Computed values

Q: What does r2SCAN give for cleavage through a sheet of Ge on Al sites in the (111) plane of Al (Fm-3m) (3.63 Ge per nm² or 1 per 4 primitive cells of the plane, neutral cell, cut between atomic planes 2.30 Å apart)?
A: The unrelaxed separation energy at an opening displacement of 0.25 Å is 0.139 J/m², the unrelaxed separation energy at an opening displacement of 0.45 Å is 0.360 J/m², the unrelaxed separation energy at an opening displacement of 0.65 Å is 0.587 J/m², the unrelaxed separation energy at an opening displacement of 0.9 Å is 0.832 J/m², the unrelaxed separation energy at an opening displacement of 1.4 Å is 1.178 J/m² and the unrelaxed separation energy at an opening displacement of 2.2 Å is 1.457 J/m².

Task: estimate the PBEsol result for brittle cleavage along a (0001) sheet of Ag solutes occupying Co lattice sites in Co (cobalt) (No. 194) (Ag coverage 4.78 atoms nm⁻² or 1 per 4 primitive 1×1 cells, no net cell charge, cleavage through a 1.98 Å interlayer gap).
Answer: unrelaxed separation energy at an opening displacement of 2.2 Å 4.182 J/m² and decohesion energy for complete rigid separation 4.483 J/m²